When the (111) surface of Fe5B3 in I4/mcm is calculated with DFT (r2SCAN), the surface energy γ is 2.85 J m-2.

We ran DFT (r2SCAN) on La3Ni2Sn3 in Cmcm and found that its shear modulus is 33.2 GPa and its Young's modulus E is 86 GPa.

We ran DFT (r2SCAN) on ScNi2Si3 in I4/mmm and found that its shear modulus is 83 GPa and its Young's modulus E is 211 GPa.

We ran DFT (r2SCAN) on NiAs-type TiSb and found that its shear modulus is 48 GPa and its Young's modulus E is 122 GPa.